Simulation summary

V3Se4Te2 (P3m1) by r2SCAN+D3(BJ) → density ρ 5.878 g/cc, mean NN distance 2.565 Å, a 3.415 Å, c 20.24 Å, mean distance between the vanadium site and the 6 closest atoms 2.565 Å
MnPtP (P4/nmm) by GGA-PBEsol → density ρ 11.46 g/cc, mean NN distance 2.233 Å, a 3.691 Å, c 5.979 Å, mean distance between the platinum site and the 8 closest atoms 2.547 Å
YRu2GeSi (I4mm, tetragonal) by GGA-PBEsol → density ρ 7.762 g/cc, mean NN distance 2.521 Å, a 4.167 Å, c 9.653 Å, mean distance between the yttrium site and the 18 closest atoms 3.238 Å
VGaF3 (Pm-3m, cubic), -2% biaxial strain in the (001) plane by HSE → density ρ 4.270 g/cc, mean NN distance 2.212 Å, smallest first-neighbour distance of fluorine 2.031 Å, longest F–X distance (X = first-shell neighbor) 2.093 Å, strain perpendicular to the (001) plane 0.975 %
MgCd (R-3m) by GGA-PBEsol → density ρ 5.338 g/cc, mean NN distance 3.015 Å, a 3.214 Å, c 14.26 Å, minimum distance from Cd to any other atom 3.015 Å
NbNiAs (P-62m, hexagonal) by GGA-PBEsol → density ρ 8.994 g/cc, mean NN distance 2.423 Å, a 6.125 Å, c 3.861 Å, mean distance between the nickel site and the 4 closest atoms 2.402 Å
Cs2RbTaOF5 (I4mm, tetragonal) by r²SCAN → density ρ 5.139 g/cc, mean NN distance 2.312 Å, a 6.664 Å, c 9.361 Å, mean first-shell distance at the Ta site 1.805 Å
Au2HgSiSe4 (I-42m, tetragonal) by r²SCAN → density ρ 7.639 g/cc, mean NN distance 2.435 Å, a 5.935 Å, c 11.58 Å, mean distance between the gold site and the 4 closest atoms 2.597 Å
ordered Ag2Si0.5Ge0.5S3 (P1, triclinic) by r²SCAN → density ρ 4.633 g/cc, mean NN distance 2.267 Å, a 6.528 Å, unit-cell parameter b 6.659 Å, c 7.004 Å, mean distance between the silver site and the 4 closest atoms 2.561 Å
CrHfCN (Fdd2, orthorhombic) by r²SCAN → density ρ 9.843 g/cc, mean NN distance 2.150 Å
Fr3Rb2AgSbP (R3m) by r²SCAN → density ρ 5.471 g/cc, mean NN distance 3.265 Å, a 6.312 Å, c 29.05 Å, mean first-shell distance at the Rb site 4.112 Å
Ti2Nb5 (R-3m) by r²SCAN → density ρ 7.504 g/cc, mean NN distance 2.802 Å, a 4.650 Å, c 19.86 Å, mean first-shell distance at the Nb site 2.982 Å
MnIn (P4/mmm, tetragonal) by r²SCAN → density ρ 7.628 g/cc, mean NN distance 2.943 Å, a 3.022 Å, c 4.046 Å, mean distance between the indium site and the 12 closest atoms 2.969 Å
Mo2TiCrN4 (Imma, orthorhombic) by r²SCAN (remark: doubtful) → density ρ 7.417 g/cc, mean NN distance 2.104 Å, a 5.975 Å, unit-cell parameter b 6.119 Å, c 8.520 Å, mean distance between the molybdenum site and the 6 closest atoms 2.185 Å
Pd5CuSn4 (P4/mmm, tetragonal) by r²SCAN → density ρ 10.23 g/cc, mean NN distance 2.808 Å, a 3.332 Å, c 15.65 Å, mean first-shell distance at the Sn site 2.961 Å
HfVCSi (R3m, rhombohedral) by r²SCAN → density ρ 8.220 g/cc, mean NN distance 2.251 Å, a 3.131 Å, c 19.24 Å, mean distance between the vanadium site and the 3 closest atoms 2.083 Å